With r²SCAN+U+rVV10, we obtain for CsScVBr6 (P312) an electron mass (in the ab plane) of 15 m_e and an electron mass (along c) of 33 m_e.